Simulation summary

[transition-state theory on r2SCAN+rVV10] (101) surface of α-cristobalite SiO2 with a single-silanol density of 4.9 nm⁻², etch step (*CH2)2(*O)SiF + H2O(g) → (*CH2)2SiF(OH) + *OH (H2O breaking the Si-O back bond; CH2 in place of two of the site's O neighbours), 1.63 nm² cell (remark: this method missed its lab check on barriers): base-10 logarithm of the reaction rate in s⁻¹ per unoccupied site, starting from the gaseous reactant at 1 Torr and 250 °C = -9.6, base-10 logarithm of the reaction rate in s⁻¹ per unoccupied site, starting from the gaseous reactant at 1 Torr and 600 °C = -5.0, log10 of the rate constant in s⁻¹ for reaction from the adsorbed state at 25 °C = -18.5, log10 of the rate constant in s⁻¹ for reaction from the adsorbed state at 250 °C = -5.6, log10 of the rate constant in s⁻¹ for reaction from the adsorbed state at 600 °C = 1.2
[rev-vdW-DF2] SOCl2 on θ = 0.25 ML O (fcc hollows, 2×2) on Ir(111), coverage 0.98 per nm², intact (remark: not checked against measurements; at best metastable, as a reacted form is lower in r2SCAN+rVV10): adsorbate binding energy E_b (more negative = stronger binding) = -1.05 eV
[r2SCAN] In-Ga-Zn oxide (amorphous, 2:1:3 metal atomic ratio), O atom (bonded to 4 Zn; 3.64 Å from the defect) at interstitial H (charge -1; as a hydroxyl; nearest metals In at 2.5 Å, In at 2.5 Å, Zn at 2.9 Å, In at 2.9 Å and Zn at 3.0 Å) (remark: such values missed their lab check; a learned potential made the glass; metals trap two of the electrons, and in HSE06 such forms are almost never as stable as charge +1; includes a lasting rearrangement of the glass): C_Q(¹⁷O) = 2.72 MHz, electric field gradient asymmetry parameter = 0.77
[r2SCAN] monoclinic HfO2, W–Si defect pair (W_Hf–Si_Hf), charge +1, C1 symmetry, atom: the defect's Si, with 4 O as neighbours: Einstein wavenumber ν̃_E in the stiffest direction with the remaining atoms held fixed = 633 cm⁻¹, Einstein wavenumber along the intermediate principal axis (all other atoms fixed) = 606 cm⁻¹, Einstein wavenumber along the softest principal axis (all other atoms fixed) = 514 cm⁻¹